intrinsic (111) stacking fault in compositionally disordered zinc-blende Cd0.5Mg0.5Te, without segregation | DFT-r2SCAN (remark: this method missed its lab check) | stacking fault energy (SFE): 3.3 mJ/m²
the gas-phase dissociative ionization e⁻ + RuOBr4 → RuBr4⁺ + O + 2 e⁻ | PBE0-D3(BJ)//ωB97X-D3(BJ) (remark: not checked against measurements) | thermochemical threshold at 0 K: 12.05 eV
amorphous indium gallium zinc oxide with an atomic ratio of In:Ga:Zn = 1:3:2, O atom (bonded to 2 Ga and 1 Zn at 1.83 to 2.00 Å), defect-free, quenched sample 4 | r2SCAN with semicore states (remark: such values missed their lab check; a learned potential made the glass) | NQCC C_Q for ¹⁷O: 5.66 MHz
WO2Cl2(ads) on W(110) | detailed balance with unit sticking on optB88-vdW//rev-vdW-DF2 (remark: the same calculation in rev-vdW-DF2 missed its lab check on binding energies; a pose with a barely broken bond is lower; some starts fell apart, so it may be short-lived) | lg(k_des/s⁻¹) at T = 200 °C: -24.8 | lg(k_des/s⁻¹) at T = 300 °C: -17.4 | lg(k_des/s⁻¹) at T = 400 °C: -12.2
sphalerite-type AlN with Zr occupying 18.8% of the cation sublattice and compensating vacancies occupying 6.25% of it, stress-free, one quasi-random Al36Zr9N48 cell | DFT-r2SCAN (remark: not checked against measurements) | a lattice parameter: 4.479 angstrom
Al2O3/Al0.25Ga0.75N(0001), N atom (bonded to 1 Al at 1.87 Å and 3 Ga at 1.94 to 1.97 Å; 3.3 Å from the defect's centre; 6.1 Å into the Al0.25Ga0.75N from the interface at the N face (000-1) of Al0.25Ga0.75N) at an N vacancy (charge 0; spin moment 1 μB; 6.1 Å into the Al0.25Ga0.75N from the interface at the N face (000-1) of Al0.25Ga0.75N) in a stack | PBEsol ΔSCF on HSE06 geometries (remark: atoms' shifts narrowly missed their lab check; one small model of the interface; the glass has partly ordered; the mean of any spin-split line) | N 1s CLS vs. the mean BE in the defect-free Al0.25Ga0.75N interior: -0.26 eV
bixbyite In2O3, missing In atom complexed with Ti incorporated on the In sublattice (VIn–TiIn), charge -1, spin 1/2, on the In site with 6 O at a mean 2.18 Å and the In site with 6 O at a mean 2.19 Å, about C1 symmetry, nucleus: O with 3 In at 2.11 to 2.12 Å, 3.04 Å from the atom with the most spin | DFT-HSE06 (remark: this charge is never the stable one) | p contribution to the site's PAW-sphere spin magnetisation: 0.032 electrons
low-density a-InGaZnO4 (ρ = 5.24 g/cm³), O atom (bonded to 2 In and 2 Zn; 3.35 Å from the defect) at an O vacancy holding one H (charge -1; as H on metal; the missing O was bonded to 1 In, 1 Ga and 1 Zn; nearest metals Ga at 1.7 Å, Zn at 1.9 Å, Zn at 2.9 Å, In at 3.2 Å and In at 3.6 Å) | DFT-r2SCAN (remark: not checked against measurements; a learned potential made the glass; it may ionize in a larger cell; metals trap two of the electrons, and in HSE06 such forms are almost never as stable as charge +1; without the cell's charged background, about 0.2 eV higher per unit of positive charge; with the core hole its sign may differ) | O 1s binding energy shift without final-state effects, relative to the O average in the defect-free film: -0.28 eV | initial-state O 1s core-level shift (CLS) from the same atom's binding energy in the pristine structure: 0.04 eV
I2 stacking fault on (0 0 0 1) with displacement vector 1/3[1 0 -1 0] in hcp Ru | RPBE (remark: not checked against measurements) | stacking fault energy: 0.593 J/m²
gas-phase dissociation GaMe3(NHMe2) → GaMe2(NHMe2) + CH3 | PBE0-D3(BJ)//ωB97X-D3(BJ) (remark: not checked against measurements) | BDE(0 K): 3.25 eV
TiN(100) (clean surface), bis(cyclopentadienyl)ruthenium adsorbed on a full inhibitor layer of butanal (bound by butanal → C4H7O* + ½ H2; 5.6 per nm²), 1.78 nm² cell | transition-state theory on rev-vdW-DF2//r2SCAN+rVV10 (remark: not checked against measurements; its electronic state is in doubt; with estimated vibrations) | molecular desorption activation energy from the local Arrhenius slope at 250 °C: 0.38 eV | log10 of the rate coefficient for molecular desorption in s⁻¹ at 150 °C: 11.7 | log10 of the rate coefficient for molecular desorption in s⁻¹ at 250 °C: 12.6
Pca2₁ HfO2 with 3.12% Ba on cation sites, compensated by vacancies on 1.56% of O sites, clamped to the polar phase's (001) plane at +1% biaxial strain, in its own lowest orientation, one quasi-random Hf31BaO63 cell | HSE06 on r2SCAN+rVV10 geometries (remark: not checked against measurements) | theoretical band gap (counting any defect levels): 5.6 eV
tetragonal (P42/nmc) ZrO2 with Ba on 3.12% of the cation sites and compensating vacancies on 1.56% of the O sites, clamped to the polar phase's (111) plane at -1% biaxial strain, in its own lowest orientation, one quasi-random Zr31BaO63 cell | r2SCAN+rVV10 | density: 6.076 g/cm3 | effective polar phonon frequency ω_eff: 198 1/cm
amorphous Al2O3 with 7.2 OH per nm², carrying the product of O-H* + Mo(NMe2)4 → O-Mo(NMe2)3* + HNMe2, reaction Mo(NMe2)3* + H2 → MoH(NMe2)2* + HNMe2, 1.11 nm² cell | r2SCAN+rVV10 (remark: not checked against measurements; a structure isn't fully relaxed; one patch of a glass that a learned potential made; the path was followed in a higher electronic state; the precursor's own reaction is doubtful; the slab has a lower form) | adsorbed-product state energy with respect to the isolated reactants: -0.75 eV
loss of one H atom from adsorbed CH3C(CH3)NCCHN to the Al/Co-terminated CoAl(110) surface, leaving CH3C(CH2)NCCHN* and H* | RPBE//rev-vdW-DF2 (remark: not checked against measurements) | ΔE of reaction with adsorbates at infinite separation: 0.36 eV
amorphous Si2N2O network, reaction Si-O + HF → Si-F + H-O of one molecule with one Si-O bond, at one 1.64 Å bond picked as typical, with the attacked Si bonded to 1 O and 3 N, and the leaving O to 2 Si at an angle of 122° to the bond | transition-state theory on r2SCAN+rVV10 (remark: not checked against measurements; a learned potential made the glass; other bonds change too; the highest of 2 saddles; the attacked bond doesn't fully break; a higher saddle may lie on the way; no tunnelling or back reaction) | decadic logarithm of the kinetic prefactor in s⁻¹ with the zero-point vibrational term at 25 °C: 12.3 | log10 of the rate constant in s⁻¹ from the pre-reaction complex at 400 °C: 0.6 | decadic logarithm of the rate in s⁻¹, normalised per bond, with the dissolved molecules in equilibrium with 1 bar of gas at 400 °C: -6.7 | decadic logarithm of the kinetic prefactor in s⁻¹ with the zero-point vibrational term at 400 °C: 12.4 | log10 of the rate constant in s⁻¹ from the pre-reaction complex at 900 °C: 5.7 | decadic logarithm of the rate in s⁻¹, normalised per bond, with the dissolved molecules in equilibrium with 1 bar of gas at 900 °C: -1.6
gaseous SiH3(StBu), name: (tert-butanethiolato)silane | CCSD(T)//ωB97X-D3(BJ) (remark: not checked against measurements; the ion is at best metastable) | adiabatic electron affinity (AEA): -0.60 eV | vertical detachment energy (VDE) of the anion: 1.02 eV
TaH3(cyclo[CCHCHCHCH])Cp adsorbed on Si-terminated TaSi2(10-12) | rev-vdW-DF2 | net Bader charge of the adsorbate: -1.93 e | adsorbate-induced work function change, one adsorbate per 2.04 nm²: -0.86 eV | highest adsorbate normal-mode frequency (harmonic approximation): 3164 1/cm
FeB-type TiB | RPBE (remark: not checked against measurements) | aa component of the squared intraband plasma frequency, (ħω_p,aa)²: 10.3 eV² | ħ²ω_p² (Drude, E ∥ b): 31.5 eV² | (ħω_p,c)²: 12.2 eV²
the reaction RhCl(CO)2* → Rh(CO)2* + Cl* on Rh(111) | RPBE//rev-vdW-DF2 (remark: this method puts whole depositions too far uphill) | ΔE of reaction with adsorbates at infinite separation: -0.09 eV
gas-phase dissociation Si(nPr)F2⁺ → Si(nPr)F + F⁺ | ωB97M-V//ωB97X-D3(BJ) (remark: not checked against measurements) | energy of dissociation at 0 K: 15.45 eV
methylated a-SiO2 slab modeling SiOCH, bearing 2.8 Si-CH3 groups and 1.4 OH groups per nm², triethylaluminium adsorbed on a full inhibitor layer of (dimethylamino)trimethylsilane (bound by SiMe3(NMe2) + H* → SiC3H9* + C2H7N; 0.7 per nm²), 1.45 nm² cell, gas at 10 Pa | transition-state theory on optB88-vdW//r2SCAN+rVV10 (remark: not checked against measurements; one patch of a glass that a learned potential made; the slab may have a lower form; with estimated vibrations) | log10(equilibrium coverage) of the molecularly adsorbed species at 250 °C, as a fraction of sites and with reactions neglected: -6.7
dipolar dissociation (DD) channel e⁻ + CuFCl → Cl⁻ + [CuF]⁺ + e⁻ (gas phase) | B2GP-PLYP-D3(BJ)//ωB97X-D3(BJ) (remark: not checked against measurements) | thermochemical threshold at 0 K: 9.81 eV
single N atom inserted into amorphous Ta4N5, mean over cells, without zero-point energy | PBEsol on rescaled r2SCAN geometries (remark: not checked against measurements; an unconverged hop may be higher; exchange with the host's own atoms wasn't searched, and may be easier; for H in metallic glasses such barriers are mostly above the measured ones; a learned potential made the glass) | activation energy Qp for permeation from gaseous N2 on a per-atom basis: 1.69 eV
amorphous GaZnO_x (Ga/Zn = 2/1), Ga atom (bonded to 4 O at 1.83 to 1.85 Å), defect-free, quenched sample 2 | r2SCAN with semicore states (remark: such values missed their lab check; a learned potential made the glass) | ⁷¹Ga quadrupole coupling C_Q (eQV_zz/h): 9.8 MHz
CoSi (P213), Zr incorporated on the Si sublattice (ZrSi) | LAK + defect scattering theory (remark: not checked against measurements; only the initial slope, as a whole at.% may add far less) | residual resistivity increase per at.% of defects, dilute limit: 254 μΩ cm per at.%
SiH3N(C(CH3)(NCH3))(CH3)* → SiH2N(C(CH3)(NCH3))(CH3)* + H* on the Si-terminated CoSi2(111) surface | rev-vdW-DF2 (remark: the saddle is mainly another motion than the bond's breaking) | Si-H bond length in the transition state (breaking bond): 1.53 angstrom | ν‡ (magnitude of the imaginary frequency, fixed slab): 115 1/cm | Bader charge on the adsorbate in the transition state (net): -0.34 e | ZPE correction to Ea,fwd: -0.02 eV
the gas-phase reaction Zr(OH)4 → Zr(OH)3 + OH | PBE0-D3(BJ) | d_reactant(Zr-O), leaving ligand: 1.932 angstrom | sum of Wiberg-Mayer bond orders to the leaving ligand: 0.97 | relaxed force constant of the breaking bond: 270 N/m | total Bader charge of the departing ligand in the reactant complex: -0.68 e | unrelaxed electronic dissociation energy: 543 kJ mol⁻¹
gas-phase dissociative ionization e⁻ + dmae → CH2NMe2⁺ + HCHO + 2 e⁻, parent molecule: 2-dimethylaminoethoxyl radical | ωB97M-V//ωB97X-D3(BJ) (remark: not checked against measurements) | thermochemical threshold at 0 K: 5.69 eV
a free-standing (001) film of 6 cation layers cut from polar orthorhombic (Pca21) HfO2, polar axis c, with 1 × (F⁻ added on the positive face and O replaced by F on the negative face) per 26 Å² cell | r2SCAN+rVV10 (remark: not checked against measurements) | vertical distance from cation layer 1 to cation layer 2, counted from the surface with positive bound charge: 2.381 angstrom | vertical distance from cation layer 2 to cation layer 3, counted from the surface with positive bound charge: 2.501 angstrom | vertical distance from cation layer 3 to cation layer 4, counted from the surface with positive bound charge: 2.504 angstrom | vertical distance from cation layer 4 to cation layer 5, counted from the surface with positive bound charge: 2.529 angstrom | vertical distance from cation layer 5 to cation layer 6, counted from the surface with positive bound charge: 2.493 angstrom
AB-type thermal ALD process (A = NiCp2, B = Si2H6) for NiSi2 on the Si-terminated NiSi2(111) surface, doses: 10 Pa for 2 s then 100 Pa for 10 s, with 5 s purges | a mean-field microkinetic model on optB88-vdW//rev-vdW-DF2 (worse than guessing on published processes) (remark: this model missed its lab check; growth from the precursor alone may be false; the model has no sink for the precursor's carbon, so any that stays limits growth; self-limited growth) | net growth per cycle (GPC) of Ni at 200 °C: 3.7 atoms/nm² | net growth per cycle (GPC) of Si at 200 °C: 7.4 atoms/nm² | net growth per cycle (GPC) of Ni at 300 °C: 4.2 atoms/nm² | net growth per cycle (GPC) of Si at 300 °C: 8.5 atoms/nm² | net growth per cycle (GPC) of Ni at 400 °C: 3.9 atoms/nm² | net growth per cycle (GPC) of Si at 400 °C: 7.8 atoms/nm²
Pca2₁ HfO2 with 6.25% Ce on the cation sites, clamped to the polar phase's (001) plane at +2% biaxial strain, in its own lowest orientation, one quasi-random Hf30Ce2O64 cell | DFT-r2SCAN (remark: not checked against measurements) | smallest of the three pseudocubic lattice parameters: 5.003 angstrom | bpc (apc ≤ bpc ≤ cpc): 5.159 angstrom | length of the longest pseudocubic cell edge: 5.374 angstrom